According to LAK on r2SCAN geometries, InAlP2:C (P-4m2, 12.5% of In sites, [C] = 1.4×10²¹ cm⁻³) (ordered alloy, periodic array of neutral dopants, at the undoped r2SCAN lattice, site symmetry m, no spin-orbit coupling) (remark: not checked against measurements; another form is close in energy, and other methods may prefer it) has a theoretical second-lowest minority-spin in-gap impurity band, mean energy above the VBM of 2.17 eV, a theoretical E_min − E_VBM of the second-lowest minority-spin in-gap impurity band of 1.83 eV, a theoretical upper edge of the second-lowest minority-spin in-gap impurity band relative to the VBM of 2.38 eV, a filling of the second-lowest spin-minority impurity band within the gap of 0.0 %, a localisation on C of the second-lowest minority-spin in-gap impurity band of 14 % and a fraction of the second-lowest minority-spin in-gap impurity band localized on the neighbors of C of 26 %. According to HSE06 on r2SCAN geometries, 4H-SiC (P63mc) with Tl on 1.56% of the Si sites (7.6×10²⁰ cm⁻³) (periodic array of neutral dopants, site beside 4 C (hexagonal), at the undoped r2SCAN lattice, site symmetry 3m, no spin-orbit coupling) (remark: not checked against measurements; another form is close in energy, and other methods may prefer it; the valence band edge is ill-defined) has a theoretical second-lowest minority-spin in-gap impurity band, mean energy above the VBM of 0.47 eV, a theoretical E_min − E_VBM of the second-lowest minority-spin in-gap impurity band of 0.45 eV, a theoretical upper edge of the second-lowest minority-spin in-gap impurity band relative to the VBM of 0.55 eV, a filling of the second-lowest spin-minority impurity band within the gap of 24 %, a localisation on Tl of the second-lowest minority-spin in-gap impurity band of 15 % and a fraction of the second-lowest minority-spin in-gap impurity band localized on the neighbors of Tl of 32 %.